Calculated properties

When unstrained ZnSe (sphalerite, F-43m) is measured, the band gap is 2.58 eV (at Γ). When ZnSe (uniaxial ε_[110] = +4.5%, ε<sub>⊥</sub> = 0) is calculated with hybrid DFT (HSE06), the calculated minimum vertical band gap is 2.124 eV.

We ran BLYP on NaLiZrSe<sub>3</sub> (C2/m) and found that its calculated minimum vertical band gap is 1.394 eV.